Compound, Space group, Theory, V/N [Å^3/atom]
intermetallic Zr2Zn2GaSn, "P-6m2, No. 187", DFT (PBEsol), 18
indium aluminum nitride (In2AlN3), "P-3m1, No. 164", DFT (PBEsol), 11